Computed values

Compound  Case  Method  Remark  ⟨q_Bader⟩ of cations in cation layer 7 (numbered from the surface that P points to) [e]  ⟨q_Bader⟩ of cations in cation layer 8 (numbered from the surface that P points to) [e]  ⟨q_Bader⟩ of cations in cation layer 9 (numbered from the surface that P points to) [e]  ⟨q_Bader⟩ of cations in cation layer 10 (numbered from the surface that P points to) [e]  ⟨q_Bader⟩ of cations in cation layer 11 (numbered from the surface that P points to) [e]  ⟨q_Bader⟩ of cations in cation layer 12 (numbered from the surface that P points to) [e]
slab model of the orthorhombic Pca21 ZrO2 (011) surface (free-standing, 12 cation layers)  P along c, adsorption of 1 OH⁻ on the P+ surface and 1 H⁺ on the P− surface per 38 Å²  r2SCAN+rVV10  not checked against measurements  2.68  2.68  2.68  2.68  2.69  2.62